Simulation summary

Formula & Space group & Case & experimental value & Functional & Remark & Result \\
\hline
cerium cobalt silicide (CeCoSi) & P4/nmm & -0.75% uniaxial strain along [001] & - & GGA-PBEsol & - & spin polarisation near the Fermi level 75.44 %; largest spin moment on one atom 0.592 μB; energy relative to the unstrained cell 0.321 meV/atom; uniaxial stress, positive in tension -0.575 GPa \\
intermetallic Nb$_8$Mo$_6$FeNi & Fmmm & at 9 GPa & - & PET-MAD-S 1.6 (machine-learned potential) & - & volume 15.4 Å³ per atom \\
Ga$_4$PAsSb$_2$ & Amm2 & at 1 GPa & - & GGA-PBEsol & - & shear modulus (Hill average) 36.13 GPa; Young's modulus (Hill average) 91.61 GPa; Poisson's ratio (Hill average) 0.268; longitudinal speed of sound in a polycrystal 4.621 km/s; transverse speed of sound in a polycrystal 2.602 km/s; elastic Debye temperature 297.0 K \\
intermetallic ErZrBi & P4/nmm & - & - & GGA-PBEsol & doubtful: the cells may be in different spin or electronic states, so their differences needn't come from the stated change & density of states within about 0.2 eV of the Fermi level 3.022 states/eV per atom; spin polarisation near the Fermi level -77.74 %; largest spin moment on one atom 2.429 μB \\
Cs2FeF6 & P-3m1 & spins ferromagnetic & - & DFT-LDA & - & magnetic moment 0.22 μB per atom \\
intermetallic Co$_2$Pt$_2$Cu$_3$ & C2/m & -0.75% biaxial strain in the (001) plane & - & GGA-PBEsol & - & density of states within about 0.2 eV of the Fermi level 0.991 states/eV per atom; spin polarisation near the Fermi level -59.86 %; largest spin moment on one atom 1.680 μB; energy relative to the unstrained cell 1.408 meV/atom; mean in-plane stress, positive in tension -2.412 GPa \\
lithium ruthenium lead oxide (LiRuPb$_2$O$_6$) & I4/m & - & - & r2SCAN meta-GGA & - & lattice constant a 5.435 Å; lattice constant c 8.135 Å; density 8.546 g/cm³; mean distance to the nearest neighbour 2.031 Å \\
Mo4AuGeC2 & P-6m2 & - & - & r2SCAN meta-GGA & - & volume 13.6 Å³ per atom \\
In2Au2Sn3 & I4/mmm & - & - & r2SCAN meta-GGA & - & lattice constant a 3.322 Å; lattice constant c 30.04 Å; density 9.817 g/cm³; mean distance to the nearest neighbour 3.084 Å \\
yttrium scandium gallium selenide (Y$_3$ScGa$_2$Se$_6$) & Cm & +1.6% biaxial strain in the (100) plane & - & r2SCAN meta-GGA & - & lattice constant a 6.917 Å; lattice constant b 12.26 Å; lattice constant c 7.415 Å; density 5.156 g/cm³; mean distance to the nearest neighbour 2.833 Å; shortest distance from Ga to its first shell of neighbours 2.926 Å \\
Co3Ni2Si5 & C2/m & - & - & r2SCAN meta-GGA & - & formation energy -0.29 eV per atom \\
Ba6MoWO12 & R-3 & +2% biaxial strain in the (10-10) plane & - & r2SCAN meta-GGA & doubtful & hole mass (harmonic mean over directions) 4.186 m_e \\
BiCdAsO$_5$ & P$\bar{1}$ & -1.5% biaxial strain in the (001) plane & - & r2SCAN meta-GGA & - & calculated band gap 3.56 eV \\
HfPt2Se5Te & P3m1 & -0.75% biaxial strain in the (0001) plane & - & rVV10 & - & density of states within about 0.2 eV of the Fermi level 0.170 states/eV per atom; energy relative to the unstrained cell 1.182 meV/atom; mean in-plane stress, positive in tension -1.061 GPa \\
GaSeS & Pmna & - & - & HSE06 hybrid DFT & - & density 4.046 g/cm³; mean distance to the nearest neighbour 2.297 Å; lattice constant a 6.208 Å; lattice constant b 4.892 Å; lattice constant c 9.770 Å; mean distance from the Ga site to its 5 nearest neighbours 2.473 Å \\
Ag7Zn3 & C2/m & -3% biaxial strain in the (001) plane & - & r2SCAN meta-GGA & - & lattice constant a 9.266 Å; lattice constant b 2.797 Å; lattice constant c 12.65 Å; density 9.837 g/cm³; mean distance to the nearest neighbour 2.747 Å; shortest distance from Ag to its first shell of neighbours 2.733 Å \\
tantalum aluminum tungsten nitride (Ta$_2$AlWN$_2$) & P2$_1$/m & - & - & r2SCAN meta-GGA & - & calculated band gap 0.00 eV \\
In4NSb3 & Pmm2 & - & - & BEEF-vdW & - & reflectance at 589 nm 41.53 %; refractive index at 589 nm 3.729; extinction coefficient at 589 nm 1.774; refractive index at 193 nm 0.797; extinction coefficient at 193 nm 1.995 \\
hexaiodobenzene (C$_6$I$_6$) & - & -1.5% biaxial strain in the (001) plane & - & r²SCAN+D3(BJ)-ATM & - & hole mass (harmonic mean over directions) 1.258 m_e; energy relative to the unstrained cell 1.001 meV/atom; mean in-plane stress, positive in tension -0.444 GPa \\
intermetallic CoRh & Pnma & on the lattice of CoNi & - & HSE06 hybrid DFT & doubtful: it relaxed to a cell whose proportions differ from the given one's by over 8% & density of states within about 0.2 eV of the Fermi level 0.536 states/eV per atom; spin polarisation near the Fermi level -57.27 %; largest spin moment on one atom 2.253 μB \\
Al$_4$SbSe$_3$ & I4/mmm & - & - & r2SCAN meta-GGA & - & density of states within about 0.2 eV of the Fermi level 0.345 states/eV per atom \\
intermetallic NiPd$_5$ & C2/m & on the lattice of PtPd5 & - & GGA-PBEsol & - & density of states within about 0.2 eV of the Fermi level 1.711 states/eV per atom; spin polarisation near the Fermi level -60.72 %; largest spin moment on one atom 1.039 μB \\
intermetallic WMoNi$_2$ & P4/mmm & - & - & SevenNet-l3i5 (machine-learned potential) & without LO-TO splitting & highest zone-center phonon 240 cm⁻¹ \\
GeSe & F-43m & - & GeSe (Pnma): formation enthalpy = -50.3 kJ/mol (298.15 K, fluorine combustion calorimetry) & DFT-LDA & - & formation energy 0.12 eV per atom \\